Calculated properties

Within SevenNet-l3i5 (machine-learned potential), ordered Na0.5Li0.5Ba0.25Sr0.75H3 (P-4m2, tetragonal) (remark: doubtful: the cell and its end members may not have kept one structure) is found to have an enthalpy of mixing ΔH_mix from the Fm-3m end members NaLiBa2H6 and NaLiSr2H6 of 2.842 meV/atom.